Simulation summary

Compound, Case, Method, Remark, Result
film of Ir(001) on MoSi2(001), -, r2SCAN+rVV10, this method failed its lab check, work of interfacial separation per unit area 5.53 J m⁻²; work of adhesion (capped at twice the metal surface energy) 5.53 J m⁻²; contact angle (CA) 56 degrees
orthorhombic Cu2MgSiS4(110) deposited on rhombohedral B6P(0001), -, r2SCAN+rVV10, -, interface separation energy 1.40 J m⁻²; smallest cross-interface atomic separation 1.87 Å; interface dipole Δ -1.62 eV
cubic ScSe(100) deposited on cubic Ca(100), -, r2SCAN+rVV10, -, interface separation energy 1.17 J m⁻²; smallest cross-interface atomic separation 2.85 Å; ΔΦ (film relative to the substrate) 0.10 eV
AlAs0.3125Sb0.6875/In0.375Ga0.625As on InP(001), -, HSE06 + spin-orbit coupling, -, conduction band discontinuity ΔEc (positive if higher in the second layer) -0.859 eV; valence band discontinuity ΔEv (positive if higher in the first layer) 0.137 eV; theoretical bandgap of the first layer 1.324 eV; theoretical bandgap of the second layer 0.602 eV
cubic LaSe(100) on cubic YPtSb(100), -, r2SCAN+rVV10 with HSE06 band edges, this method failed a lab check: a barrier's change between two metals on one substrate, n-type barrier height 0.49 eV; p-type barrier height 0.15 eV
Cc Cu2SiS3(010) on Pm-3m BaZrO3(110), -, r2SCAN+rVV10, -, interface separation energy 1.35 J m⁻²; smallest cross-interface atomic separation 1.64 Å; interface dipole Δ 1.96 eV
cubic Li(110) deposited on orthorhombic KO(111), -, r2SCAN+rVV10, this method failed a lab check: work of separation, interface separation energy 0.16 J m⁻²
substitutional B on the Ga or In site at the In0.5Ga0.5P/GaAs(001) heterointerface, 1.56×10¹⁴ atoms/cm², r2SCAN meta-GGA, -, energy to transfer the dopant from the GaAs interior to the interface -0.09 eV; energy to transfer the dopant from the In0.5Ga0.5P interior to the interface -0.07 eV; solute energy within In0.5Ga0.5P referenced to that within GaAs -0.02 eV; change in the band offsets of In0.5Ga0.5P relative to GaAs 0.00 eV
"Si(100) covered by Rh2Si, with segregated In", -, r2SCAN meta-GGA, -, energy per unit interface area 0.43 J m⁻²
crystalline Hf3YC4 on amorphous HfO2 with 4.5 O/nm² between them, -, r2SCAN meta-GGA, a learned potential made the glass; this method failed its lab check, effective work function 3.454 eV
hexagonal BaAg5(11-21) deposited on cubic LuMg(100), -, r2SCAN+rVV10, -, interface separation energy 2.10 J m⁻²; smallest cross-interface atomic separation 2.76 Å; ΔΦ (film relative to the substrate) 0.08 eV
monoclinic Cu2GeS3(010) deposited on cubic InAs(110), -, r2SCAN+rVV10, -, interface separation energy 0.63 J m⁻²; smallest cross-interface atomic separation 2.30 Å; interface dipole Δ 0.88 eV
film of Sn(100) on Ti-terminated PbTiO3(100), -, r2SCAN+rVV10, this method failed a lab check: a work of adhesion's change between two substrates, work of interfacial separation per unit area 0.58 J m⁻²; work of adhesion (capped at twice the metal surface energy) 0.58 J m⁻²; contact angle (CA) 91 degrees
film of Li(110) on Ta2C(0001), -, r2SCAN+rVV10, -, work of interfacial separation per unit area 2.41 J m⁻²; work of adhesion (capped at twice the metal surface energy) 1.10 J m⁻²; contact angle (CA) 0 degrees; vertical distance across the interface 2.47 Å
tetragonal ZrH2(101) deposited on monoclinic GaTe(20-1), -, r2SCAN+rVV10, this method failed a lab check: work of separation, interface separation energy 0.45 J m⁻²
P21/c MoO2(010) on C2/m Ga2O3(100), -, r2SCAN+rVV10, -, smallest cross-interface atomic separation 2.45 Å; interface dipole Δ -0.24 eV
film of Mg(0001) on LiTaO3(10−10), -, r2SCAN+rVV10 with HSE06 band edges, -, n-type barrier height 0.63 eV
In solute in Ti at 750 K, -, r2SCAN meta-GGA, -, Gibbs energy of GB segregation -0.310 eV; GB segregation energy at the energetically preferred site -0.322 eV; volume change per solute atom 3.718 Å3
substitutional As on Ge or Si sites at the Ge/Si0.25Ge0.75(001) interface, 1.59×10¹⁴ atoms/cm², HSE06 hybrid DFT, the alloy is an ordered stand-in, "E_rel (Ge site, Si0.25Ge0.75 interior, main interface site = 0) 0.01 eV; energy difference (Ge site in the 3rd atomic plane of Si0.25Ge0.75 minus main interface site) 0.00 eV; ΔE (substituting for Ge in Si0.25Ge0.75 atomic layer 2, relative to the main interface site) 0.00 eV; energy of the substitutional solute deep inside the Ge region, relative to the primary interface site 0.04 eV"
ZnO(10-10) covered by Ag3Sb, -, r2SCAN meta-GGA, -, energy per unit interface area 1.13 J m⁻²
cubic LaMg2(111) deposited on orthorhombic Cd2GeAs4(001), -, r2SCAN+rVV10, -, smallest cross-interface atomic separation 2.57 Å; interface dipole Δ -1.23 eV
tetragonal Cu2ZnSiTe4(001) deposited on cubic CaS(100), -, r2SCAN+rVV10, -, interface separation energy 0.78 J m⁻²; smallest cross-interface atomic separation 2.25 Å; interface dipole Δ 0.82 eV
hexagonal Tb(10-10) deposited on tetragonal BaSrTi2O6(110) [perovskite (100)], -, r2SCAN+rVV10, -, smallest cross-interface atomic separation 2.36 Å; interface dipole Δ -0.63 eV
largely disordered LaTl/a-Al2O3 interface, -, r2SCAN meta-GGA, a learned potential made the glass, metal work function after separation from the dielectric 2.691 eV; unrelaxed interfacial separation energy per unit area 2.553 J m⁻²
"Si(100) covered by Zr3Si2, with segregated Se", -, r2SCAN meta-GGA, -, energy per unit interface area 0.72 J m⁻²
film of Os(0001) on Co-terminated CoSi(111), -, r2SCAN+rVV10, -, work of interfacial separation per unit area 4.09 J m⁻²; work of adhesion (capped at twice the metal surface energy) 4.09 J m⁻²; contact angle (CA) 83 degrees; vertical distance across the interface 1.85 Å
KTa0.5Sb0.5O3–K0.5Ag0.5SbO3 heterointerface (substrate: KTaO3(001)), -, a dielectric-dependent hybrid + spin-orbit coupling, this method failed a lab check: barrier for electrons, conduction band discontinuity ΔEc (positive if higher in the second layer) -3.005 eV
"Si(110) covered by V3Si, with segregated C", -, r2SCAN meta-GGA, -, energy per unit interface area 0.78 J m⁻²
crystalline Mo3ScN4 on amorphous Al2O3 with 7 O/nm² between them, -, r2SCAN with HSE06 band edges, a learned potential made the glass; doubtful, p-type barrier height 2.369 eV
LaGa0.25Sc0.75O3–SrTiO3 heterointerface (substrate: SrTiO3(001)), -, a dielectric-dependent hybrid + spin-orbit coupling, -, valence band discontinuity ΔEv (positive if higher in the first layer) -0.194 eV; theoretical bandgap of the first layer 6.405 eV; theoretical bandgap of the second layer 3.447 eV
AlGaN2(10-10) covered by AuGa, -, r2SCAN with HSE06 band edges, this method failed its lab check, n-type barrier height 1.72 eV; p-type barrier height 2.47 eV
cubic BaSe(100)/rhombohedral BaTiF6(10-10) heterostructure, -, r2SCAN+rVV10 with HSE06 band edges, -, valence band discontinuity ΔEv (positive if higher in the film) 5.76 eV; conduction band discontinuity ΔEc (positive if higher in the film) 1.79 eV